Computed values

the elementary step CHCHCHCCH* + * → CHCCHCHC* + H* on Ru(10-11) was studied in r2SCAN+rVV10//rev-vdW-DF2 (remark: not checked against measurements), where its ΔE_rxn (species adsorbed separately) equals -0.46 eV.
The band of the C-C stretch of CH bonded to two C and Hf (the higher in wavenumber of 2 such; 2 modes per cell) at the reacting site after the step N-H* + HfCp(NMe2)3 → N-Hf(C5H5)(NMe2)2* + HNMe2 on NH2/NH-terminated β-Si3N4(0001) (6.0 NH2 nm⁻², 6.0 NH nm⁻²) (1.5 nm² supercell) was studied in rev-vdW-DF2 (remark: not checked against measurements; the product may have lower forms), where its IR intensity per cell from the dynamic dipole normal to the surface equals 0.0 km/mol.
the aqueous cleavage of the Si-C bond of Si(OH)3-CH2SiH3 (a cluster model of SiC or SiCO) by acid hydrolysis with H3O⁺ (6 further explicit waters, etchant at 1 mol/L, direct path with no adduct) was studied in ωB97M-V/SMD//B3LYP-D4 (remark: this method missed its lab check; the change with temperature is unreliable; probably too high, as the hydronium must stay beside the bond), where its Δ‡G at 80 °C (greatest increase from the reactants or any preceding local minimum) equals 167.8 kJ mol⁻¹, its log10 of the pseudo-first-order Eyring rate constant per bond in s⁻¹ at 80 °C and 1 mol/L etchant equals -11.9, its Δ‡G at 160 °C (greatest increase from the reactants or any preceding local minimum) equals 183.1 kJ mol⁻¹ and its log10 of the pseudo-first-order Eyring rate constant per bond in s⁻¹ at 160 °C and 1 mol/L etchant equals -9.1.
Within HSE06 on r2SCAN geometries, an In atom (neighbours O at 2.12, 2.15, 2.17, 2.25 and 2.43 Å; H at 1.91 Å; nearest metal Zn at 3.01 Å; 1.91 Å from the defect) at an O vacancy holding two H (charge 0; as two H on metals; the missing O was bonded to 2 In and 1 Ga; nearest metals Ga at 1.7 Å, In at 2.0 Å, In at 2.4 Å, Ga at 3.3 Å and Zn at 3.8 Å) in low-density a-InGaZnO4 model with ρ = 4.75 g·cm⁻³ (remark: such values missed their lab check, which had only other elements; a learned potential made the glass) is found to have a C_Q(¹¹⁵In) of -207 MHz and a quadrupolar asymmetry parameter ηQ of 0.59.
Within a collision-limit estimate on ωB97M(2)//PBE0-D3(BJ), the gas-phase reaction TiCl3(Me-amd) → TiCl2(Me-amd) + Cl (Me-amd: N,N'-dimethylacetamidinato) (remark: not checked against measurements) is found to have a log10 of the upper limit to the high-pressure-limit rate constant (s⁻¹) at 200 °C of -20.0, a log10 of the upper limit to the high-pressure-limit rate constant (s⁻¹) at 300 °C of -13.6 and a log10 of the upper limit to the high-pressure-limit rate constant (s⁻¹) at 400 °C of -9.1.
Within LAK on r2SCAN geometries, an O atom (bonded to 3 In and 1 Zn at 2.08 to 2.21 Å) in non-crystalline In–Ga–Zn oxide with [In]:[Ga]:[Zn] = 4:1:1 (quenched sample no. 3, free of defects) (remark: such values missed their lab check; a learned potential made the glass) is found to have a C_Q(¹⁷O) of 2.25 MHz.
Within ωB97M-V//ωB97X-D3(BJ), gaseous SbH2F (name: fluorodihydridoantimony) is found to have a ΔE_relax (cation, neutral geometry → rearranged cation geometry) of -0.93 eV.
Within r2SCAN+rVV10, the etch step (*Ge)GeCl3 + *Ge-Cl → *Ge-*Ge + GeCl4(g), where the two that stay were already bonded before the step (GeCl4 leaving, with a neighbour's Cl; once the site has reacted with 2 HCl) on Ge(100)-(2×1), with one Cl on each dimer atom (1.28 nm² cell) (remark: this method missed its lab check on desorption; includes the strain of a crowded layer) is found to have a ΔE_rxn including desorption of the products of 1.12 eV and a desorption energy of the gaseous reaction product of 0.28 eV.
antipolar orthorhombic (Pbca) Hf0.5Zr0.5O2 with Ca on 3.12% of the cation sites and compensating vacancies on 1.56% of the O sites (clamped to the polar phase's (001) plane at 0% biaxial strain, in its own lowest orientation, one quasi-random Zr16Hf15CaO63 cell) was studied in r2SCAN+rVV10 (remark: not checked against measurements), where its relative energy (polar Pca2_1 film = 0) equals -13.3 meV per formula unit.
Within rev-vdW-DF2 with HSE06 band edges, Hf on Cd's site in wurtzite CdS in P63mc (with the pure elements as reservoirs) (remark: not checked against measurements) is found to have a defect formation energy with EF halfway between the VBM and CBM of -1.84 eV and a stable charge state q at midgap EF of 2 e.
Within HSE06 + Boltzmann transport with a constant mean free path, Li2CuSn2 in I41/amd (DFT-r2SCAN optimised crystal structure) (remark: not checked against measurements) is found to have a transverse orbital magnetoresistance Δρ/ρ at Bλ = 100 T nm (averaged over three axes) of 2.2 %, a transverse orbital magnetoresistance Δρ/ρ at Bλ = 1000 T nm (averaged over three axes) of 48 %, a longitudinal orbital MR (three-axis average, field × mean free path = 100 T nm) of 0.92 % and a longitudinal orbital MR (three-axis average, field × mean free path = 1000 T nm) of 18 %.
Within HSE06 + Boltzmann transport with a constant mean free path, rhombohedral B13C2 (DFT-r2SCAN optimised crystal structure) (remark: not checked against measurements) is found to have a transverse orbital magnetoresistance Δρ/ρ at Bλ = 100 T nm (averaged over three axes) of 0.67 %, a transverse orbital magnetoresistance Δρ/ρ at Bλ = 1000 T nm (averaged over three axes) of 27 %, a longitudinal orbital MR (three-axis average, field × mean free path = 100 T nm) of 0.45 % and a longitudinal orbital MR (three-axis average, field × mean free path = 1000 T nm) of 17 %.
a substrate-free ultrathin HfO2 film (polar orthorhombic Pmn21 parent phase, (101) orientation, 2 cation layers) (bare slab, face polarity assigned from the unrelaxed cut, indices in the 3.4 × 5.1 × 3.8 Å basis) was studied in PBEsol on r2SCAN+rVV10 geometries (remark: not checked against measurements), where its bulk energy difference ΔE, parent phase minus monoclinic (P21/c) phase equals 115.1 meV per cation.
the gas-phase dissociative electron attachment e⁻ + V(SiH3)Cl3 → VCl3 + SiH3⁻ was studied in ωB97M-V//ωB97X-D3(BJ) (remark: not checked against measurements), where its thermodynamic threshold (T = 0 K) equals -0.09 eV.
Within scalar-relativistic LDA, an isolated neutral Ar–Br atom pair (lowest state found, E(AB) − E(A) − E(B)) (remark: not checked against measurements) is found to have a pair interaction energy at an interatomic distance of 1.8 Å of 5.686 eV, a pair interaction energy at an interatomic distance of 2 Å of 2.472 eV, a pair interaction energy at an interatomic distance of 2.2 Å of 0.907 eV, a pair interaction energy at an interatomic distance of 2.4 Å of 0.200 eV, a pair interaction energy at an interatomic distance of 2.6 Å of -0.078 eV and a pair interaction energy at an interatomic distance of 2.8 Å of -0.159 eV.
Within rev-vdW-DF2, an adsorbed tantalum cluster of 6 atoms on single-layer WSe2 (without surface reaction) (remark: the same calculation in r2SCAN+rVV10 missed its lab check) is found to have an energy of the heaped or upright form less the flat-lying form of -3.69 eV.